Computed values

InGaZnO4 quenched into the amorphous state at 270 K ps⁻¹, O atom (bonded to 2 Ga and 1 Zn at 1.81 to 1.97 Å), melt-quench model no. 4, without defects by HSE06 on r2SCAN geometries (remark: such values missed their lab check; a learned potential made the glass) => ¹⁷O C_Q 5.84 MHz
amorphous InGaZnO_x (In/Ga/Zn molar ratio 1/1/2), O atom (bonded to 3 Ga; 3.79 Å from the defect) at interstitial H (charge -1; as a hydroxyl; nearest metals Ga at 2.4 Å, In at 2.7 Å, In at 2.8 Å, Zn at 3.0 Å and In at 3.0 Å) by HSE06 on r2SCAN geometries (remark: such values missed their lab check; a learned potential made the glass; it may ionize in a larger cell; metals trap two of the electrons, and in HSE06 such forms are almost never as stable as charge +1; includes a lasting rearrangement of the glass) => ¹⁷O C_Q 5.91 MHz